DFT results

| Crystal | Symmetry | Case | Functional | Remark | Result |
|---|---|---|---|---|---|
| Zr3Te2 | I4/mmm | - | r2SCAN+rVV10 | - | incompressibility 53 GPa |
| orthorhombic RhZr23N12 | Pmm2 | ISPIN = 1 | r2SCAN | - | atomic volume 15.9 Å3/atom |
| monoclinic Cs2Cu3NiF10 | C2/m | - | r2SCAN+U | - | maximum local magnetic moment 1.73 μ_B; magnetisation μ_0M 0.05 T; FM stabilisation energy against the most favourable competing order -20 meV per magnetic atom |
| SnSiS4 | I-4 | - | r2SCAN | - | net spin moment 0.00 μ_B/atom |
| (001)-oriented orthorhombic Fe2Co5Al surface | Pbam | - | r2SCAN | - | surface energy per unit area 2.45 J m-2 |
| Ho3GeSi4 | P-62c | neutral Si vacancy | PBEsol | 4f moments left out | net magnetic moment of the vacancy supercell relative to the pristine supercell 0.00 μ_B |
| orthorhombic YMoN2 | Pnma | dilute S solute | r2SCAN | - | enthalpy of solution of S substituting for N -0.16 eV; solution energy of S on the N site at saturation 2.05 eV; change in supercell volume on replacing one nitrogen atom with sulfur 11.0 Å^3 |
| W2B | I4/mcm | (312) surface | r2SCAN | - | surface energy per unit area 3.50 J m-2 |